| Crystal | Case | Method | Remark | Bond-averaged H-O ICOHP for added H atoms with O coordination number 1 [eV] | Mean ICOBI per H–O bond, added H with 1 O neighbours |
|---|---|---|---|---|---|
| initially bare rutile SnO2(110), after adsorbing 0.8 HBr per nm² | 1.29 nm² cell | r²SCAN+rVV10 | from a provisional projection; sensitive to the slab's thickness | -9.00 | 0.75 |
| reconstructed fluorinated h-La2O3(0001) with F, after adsorption of 1.7 HF per nm² | 1.20 nm² cell | r²SCAN+rVV10 | a rebuilt layer, which a real surface needn't reach; from a provisional projection | -9.38 | 0.81 |
| (001) surface of hydroxylated monoclinic ZrO2, 7.5 bridging OH groups per nm², following adsorption of 7.5 HF per nm² | 1.07 nm² cell | r²SCAN+rVV10 | a rebuilt layer, which a real surface needn't reach; from a provisional projection | -9.21 | 0.74 |